Calculated properties

| Crystal | System | Method | Remark | (0/+1) CTL above the VBM [eV] |
|---|---|---|---|---|
| amorphous Zr₁₆.₆₇Si₁₆.₆₇O₆₆.₆₇ (at.%) | Liᵢ center, averaged over sites | r²SCAN | the same calculation in HSE06 failed its lab check; a learned potential made the glass | 3.89 |